Calculated properties

MgZnSe2 [P-4m2], interstitial Cr, an ordered alloy / r2SCAN+rVV10 / closest chromium–selenium distance, charge state +3: 2.66 angstrom / closest chromium–selenium distance, charge state +2: 2.66 angstrom / closest chromium–zinc distance, charge state 0: 2.43 angstrom